Compound & System & Theory & Near-Fermi-level density of states (DOS, window half-width ≈ 0.2 eV) [states/eV per atom] \\
\hline
ordered Mo$_{0.75}$W$_{0.25}$Te$_2$ & 2D slab & PBE & 0.199 \\